Simulation summary

Calculations on the Σ9 (221)[1-10] symmetric tilt grain boundary in fcc Cu (uniaxial strain along the GB normal at 0 K with no lateral strain, 40-site bicrystal supercell, shortest dimension 2.5 Å, 12 Å between GBs, E_cut = 450 eV, zero strain at the clean bicrystal length, positive in tension) with RPBE (remark: not fully relaxed; a rearranged structure's, as it has already given way in part) yield a normal stress σn (ε = 18.75%) of 8.1 GPa, a normal stress σn (ε = 19.5%) of 8.3 GPa and a normal stress σn (ε = 21%) of 7.6 GPa.